DFT results

1. α-HgI2 in P42/nmc, sheet, 5 layers: r2SCAN+D4 ionization potential 6.26 eV
2. trigonal Zr2SSeTe2 in P3m1, #156: PBE+D3(BJ) density of states within about 0.4 eV of the Fermi level 0.433 states/eV per atom
3. rock-salt LaAs, (001) surface, 6.1 Å thick: MACE-MPA-0 (machine-learned potential) surface energy 0.56 J/m2
4. tetragonal Al3PAs2 in I-4m2, #119, neutral Al-on-As antisite (Al_{As}), simulation box of 30 atoms: MS2 net spin moment of the cell 2 μB, largest spin moment on one atom 0.163 μB